Computed values

Compound	Symmetry	Functional	Remark	E − E(P3m1) [meV atom⁻¹]
carborundum (SiC)	P-6m2	PBEsol+D3	doubtful: it includes the strain energy of another functional's geometry	1237